compound & case & functional & remark & result \\
\hline
NH2/NH-terminated amorphous Si3N4 (4.3 NH2/nm², 4.3 NH/nm²) & reaction N-H* + MoO2Cl2 → N-MoO2Cl* + HCl at a full inhibitor layer of 1,2,4-triazole (bound by triazole + NH2* → C2H2N3* + NH3; 3.4 per nm²), 1.16 nm² supercell & r2SCAN+rVV10 & one patch of a glass that a learned potential made; the slab has a lower form & Bader charge on the reacting N atom in the transition state -2.08 e; Bader charge on the reacting H atom in the transition state 0.42 e; Bader charge on the reacting Mo atom in the transition state 2.54 e; Bader charge on the reacting Cl atom in the transition state -0.49 e \\
hydroxylated rutile SnO2(110), with 4.7 terminal OH and 4.7 bridging OH per nm², after adsorbing 6.2 HF per nm² & reaction HF(g) → HF(surface, split or whole), 1.29 nm² surface cell & r2SCAN+rVV10 & not checked against measurements; sensitive to the slab's thickness & ΔEr averaged over coverage from 0 to this value -1.02 eV; avg. reaction energy, initial coverage 4.7 nm⁻², final coverage as stated -0.78 eV \\